Calculated properties

| compound | system | functional | remark | minimum bond distance r_min(O–Hf) [Å] | maximum O–Hf bond length [Å] | length of the O-Zr bond to the adsorbed species [Å] |
|---|---|---|---|---|---|---|
| hydroxylated m-HfO2(-111) with terminal and bridging OH coverages of 2.3 and 2.3 nm⁻² | surface O atom (bonded to 3 Hf, and to Zr of the adsorbate; 1.3 Å below the adsorbate-free surface's top heavy atom) beside reacted Zr(NMe2)4 (split into C6H18N3Zr (on Hf and O) and C2H7N (with H from the slab, with no bond to the surface)), coverage 0.76 × 10¹⁴ cm⁻² | r2SCAN+rVV10 | other products may be lower | 2.20 | 2.27 | 2.23 |